Computed values

We ran PBEsol + Landauer transport on Ti at the Σ3(111)[1$\bar{1}$0] coherent twin boundary in fcc Al (substituting for Al, 1.21 solute atoms per nm²) (remark: the same calculation in r2SCAN missed its lab check on pure metals' clean boundaries; the solute hardly binds there; the solute's site lies off the boundary plane; may not be converged) and found that its RA_doped − RA_clean is 0.127 fΩ m², its RA product is 0.259 fΩ m², its mean electron reflection probability is 27.6 % and its ballistic Landauer conductance per unit area is 1.066 ×10¹⁵ S/m².